Task: estimate the r²SCAN+rVV10//rev-vdW-DF2 result for the HCOOH* → HCO* + OH* step on acac-precovered Ir(111) (1.9 acac nm⁻²) (1.61 nm² cell, acac: acetylacetonate) (remark: the same calculation in rev-vdW-DF2 missed its lab check on clean surfaces' barriers).
Answer: activation barrier from the adsorbed reactant 0.24 eV and reverse activation barrier from the separately adsorbed products 0.39 eV

Q: What does optB88-vdW//rev-vdW-DF2 give for N2H4* dissociation to NH2NH* + H* on CH3/Ru(0001) with 5.9 CH3 species/nm² (lateral cell area: 1.02 nm²) (remark: the same calculation in rev-vdW-DF2 missed its lab check on clean surfaces' barriers)?
A: The activation barrier from the adsorbed reactant is 0.84 eV, the reverse activation barrier from the separately adsorbed products is 1.48 eV and the energy of the transition state less that on the clean surface, both relative to the gas is 0.26 eV.